First-principles data

| formula | symmetry | functional | density [g/cm³] | energy above competing phases [meV/atom] | cohesive energy [eV/atom] |
|---|---|---|---|---|---|
| orthorhombic Bi2GeSe5 | Pnma | r2SCAN | 6.58 | 31 | 2.99 |